Computed values

Formula; Symmetry; System; Theory; Remark; Result
orthorhombic BaLu2O4; Pnma; -; DFT-r2SCAN; -; "lattice thermal conductivity κa at room temperature from r2SCAN BTE calculations 5.32 W/mK; r2SCAN lattice thermal conductivity κL in the b direction at room temperature from the phonon Boltzmann equation 10.96 W/mK; lattice thermal conductivity along [001] at room temperature obtained by solving the BTE with r2SCAN force constants 4.69 W/mK; Λ50 at room temperature (phonon BTE, r2SCAN) 40.5 nm; κL (avg., isotopically pure, 300 K, r2SCAN-BTE) 7.01 W/mK; τ_4ph⁻¹/τ_tot⁻¹ for heat-carrying modes (r2SCAN-BTE, T = 300 K) 4.5 %"
In4AsP3; I-42m; -; r2SCAN+rVV10; -; volume per atom 26.1 Å³/atom
tetragonal Ag2MgGeTe4(0 0 1) surface; I-42m; -; DFT-r2SCAN; may be polar; surface formation energy 0.67 J/m^2
monoclinic MgCd2Te3; Cc; gap: G0W0, wavelength: 248, thickness: 500; r2SCAN with independent particles and G0W0's gap, at long wavelengths; -; "n(0) (IPA) 2.45; independent-particle birefringence Δn in the long-wavelength limit 0.006"